Crystal; Theory; Remark; E_seg relative to the most stable bulk Mo site (negative = bound) [eV]
carbon diffusion along the Σ=13 (510)[001] symmetric tilt boundary of body-centred cubic Mo; PBEsol; the same calculation in r2SCAN missed its lab check; -2.66